r²SCAN predicts that a neutral In vacancy (site 4 of 4) in In4Al3P7 (R3m) (42-atom cell) has a largest local magnetic moment (spin contribution) of 0.469 μ_B. r2SCAN+rVV10 predicts that CoSb2F12 (P-1) has a largest local magnetic moment (spin contribution) of 2.711 μ_B.